r2SCAN gives Hf₂PdN in Cmcm a formation energy of -1.27 eV atom⁻¹.
HSE06 predicts that PdNi₈CuSn₂ in P3m1 has a formation energy of 0.03 eV atom⁻¹.
HSE06 predicts that CdSnBi₂ in P4/mmm (remark: doubtful: it includes the strain energy of another functional's geometry) has a formation energy of 0.15 eV atom⁻¹.
MS2 predicts that CaBi₂ZrO₆ in R3 (remark: doubtful: it includes the strain energy of another functional's geometry) has a formation energy of -2.38 eV atom⁻¹.
r2SCAN predicts that BaPbMnO4 in I4mm has a formation energy of -2.11 eV atom⁻¹.
r2SCAN predicts that Ga2Al5Sb7 in R3m has a formation energy of -0.25 eV atom⁻¹.
SCAN gives Ir₂Pt₃ in R3̄m (remark: doubtful: it includes the strain energy of another functional's geometry) a formation energy of 0.04 eV atom⁻¹.
r2SCAN+rVV10 predicts that Mo2VTe6 in C2/m has a formation energy of -0.30 eV atom⁻¹.